Calculated properties

Crystal & Space group & Case & Functional & Remark & Result \\
\hline
amorphous phase of In-Ga-Zn-O with 5:1:3 cation stoichiometry & - & O atom (bonded to 1 In, 1 Ga and 1 Zn; 2.70 Å from the defect) at an O vacancy holding one H (charge -1; as H on metal; the missing O was bonded to 4 In; nearest metals In at 1.7 Å, In at 1.8 Å, In at 2.2 Å, In at 2.4 Å and Zn at 3.2 Å) & LAK on r²SCAN geometries & such values missed their lab check; a learned potential made the glass; it may ionize in a larger cell; metals trap two of the electrons, and in HSE06 such forms are almost never as stable as charge +1 & ¹⁷O quadrupole coupling C_Q (eQV_zz/h) 4.34 MHz \\
α-Al2O3 & R-3c & Ag on Al's site, charge +1, spin 1/2, about C1 symmetry, nucleus: O with 3 Al at 1.85 to 1.99 Å and 1 Ag at 2.12 Å, 2.12 Å from the atom with the most spin & PBEsol on HSE06 geometries & - & isotropic ¹⁷O hyperfine constant A_iso -42.5 MHz; ¹⁷O dipolar hyperfine coupling T (A∥ = a_iso + 2T) -37.4 MHz; Voronoi spin population of the atom 0.225 electrons \\
formation of RuHCl₅ from RuCl₄ and HCl by gas-phase oxidative addition & - & - & r²SCAN-D4 on a saddle from the learned potential OrbMol-v2 & not checked against measurements; DFT didn't confirm this saddle; a ground state's spin is unsure & electronic energy of the transition state with respect to the separated reactants, triplet pathway 130.3 kJ/mol \\
orthorhombic-phase Hf₀.₅Zr₀.₅O₂ layer contacted on both sides by W(001), with oxygen added at 6.0 atoms nm⁻² & - & W atom (bonded to 2 O at 2.07 to 2.20 Å and 6 W at 2.52 to 3.19 Å; 2.1 Å from the defect's centre; in the electrode's outer plane that the polarization points away from) at an O vacancy (1.4 Å outside the electrode's outer plane that the polarization points away from) in a stack & LAK ΔSCF on r²SCAN geometries & atoms' shifts narrowly missed their lab check; one small model of the interface; the stack has a lower, rebuilt form; atoms move off their sites; the defect has rebonded away from its first site & ΔBE (W 4f, same atom, with defect minus without) -0.13 eV \\